Simulation summary

BaLaIr in #164 / r2SCAN+rVV10 / interband ε_2 at 3 eV: 9.6 / interband ε_2 at 5 eV: 6.1
Zn₃MnS₄ in #215 / DFT (r2SCAN) / Pugh's ratio B/G: 2.48 / longitudinal sound velocity: 5.38 km/s / transverse acoustic velocity: 2.75 km/s / average elastic wave velocity v_m: 3.08 km/s / θ_Debye: 337 K / minimum lattice thermal conductivity κ_min: 0.82 W/m·K
LaCoAl₆ in #123 / DFT (r2SCAN) / formation enthalpy: -0.37 eV atom⁻¹
LiTl₂TiBr₆ in #12 / r2SCAN+U+rVV10 / unsigned on-site spin magnetic moment (Ti, w/ SOC): 0.88 μ_B
YTi₄Ir₅ in #123 / DFT (r2SCAN) / mean imaginary dielectric constant ε₂ due to interband transitions at wavelengths of 800 to 2500 nm: 35
Pb₅SnS₆ in #12 / r2SCAN+rVV10 / average Pb Bader charge: 1.05 e / average Sn Bader charge: 1.08 e / average S Bader charge: -1.05 e
FrCeSe₂ in #166 / hybrid DFT (HSE06) / calculated bandgap: 2.90 eV
Sr₃Ir₂O₇ in #13 / DFT (r2SCAN) / atomic volume: 13.2 A^3/atom
Ce6Mg23Si in Fm-3m / DFT (r2SCAN) / L* value: 81 / a* (CIELAB colour): 2 / colour coordinate b*: -4 / chroma in the CIE L*a*b* colour space: 4
InTe (indium monotelluride) in #12 / r2SCAN+rVV10 / mean In Bader volume: 25.7 Å^3 / mean Te Bader volume: 38.8 Å^3
Pd₇As₂Se₂ in #12 / DFT (r2SCAN) / formation enthalpy: -0.27 eV atom⁻¹
Y₃Pt₂Si₄ in #12 / DFT (r2SCAN) / density of electronic states at ε_F: 0.40 per eV per atom
Fr₆RaCl₈ in #225 / r2SCAN+rVV10 / closest Ra–Cl contact distance: 3.13 Å / closest Fr–Cl contact distance: 3.53 Å
Ra₅IrBr₅ in #12 / r2SCAN+rVV10 / magnetization M: 0.00 Bohr magnetons per atom
Ta₂Rh₉Cu in #123 / DFT (r2SCAN) / Ta 5d orbital occupancy per atom: 3.7 / DOS-weighted average of E − E_F over occupied Ta 5d states: -3.32 eV / Rh 4d orbital occupancy per atom: 8.2 / DOS-weighted average of E − E_F over occupied Rh 4d states: -2.92 eV / Cu 3d orbital occupancy per atom: 9.7 / DOS-weighted average of E − E_F over occupied Cu 3d states: -2.60 eV
TiMn₂GaC₂ in #194 / DFT (r2SCAN) / G-modulus: 116 GPa / Young's modulus of elasticity: 283 GPa / Poisson coefficient: 0.22 / density ρ: 6.34 g/cm3 / bulk modulus of elasticity: 166 GPa / universal anisotropy factor A_U: 0.02